LiMgTaO4 in Cmcm
functional: HSE06
ΔEf: -2.71 eV atom⁻¹

Cs3IrO2 in P42/mnm, No. 136
functional: r2SCAN
ΔEf: -1.03 eV atom⁻¹